Computed values

With OFR2, we obtain for Au₄In₃Sb₃ (No. 156) a density of states within about 0.4 eV of the Fermi level of 0.402 states/eV per atom. With r²SCAN, we obtain for PtNi₆AgAl₈ (No. 65) a lattice constant a of 5.801 Å, a lattice constant b of 24.29 Å and a lattice constant c of 2.859 Å. With HSE06, we obtain for the (112̄0) face of KCuTe (No. 194) (6.6 Å thick) a calculated band gap of 2.60 eV. Calculations on the neutral Rh_{B} defect in RhB (No. 194) (supercell of 32 atoms, under boron-rich conditions) with MACE-MPA-0 (machine-learned potential) yield a formation energy of 4.56 eV. Calculations on the (010) face of Ti₃Ir₂CuGaAl₂ (No. 38) (12.4 Å thick) with vdW-DF-C09 (remark: doubtful: it includes the strain energy of another functional's geometry) yield a surface energy of 2.86 J/m2. With HSE06, we obtain for a neutral V-on-Ni antisite in V3Pt4Ni (Pmmm) (32-atom cell) a density of states within about 0.4 eV of the Fermi level of 0.571 states/eV per atom. With r²SCAN, we obtain for the As_{Se} defect (site 2 of 2) in Cd₂Hg₃S₃Se₂ (No. 44) (sublattice concentration 1/6) a substitution energy of 1.81 eV. Calculations on the (110) face of FeNiZn₂ (No. 123) (7.4 Å thick) with vdW-DF2 (remark: doubtful: it includes the strain energy of another functional's geometry) yield a surface energy of 1.07 J/m2.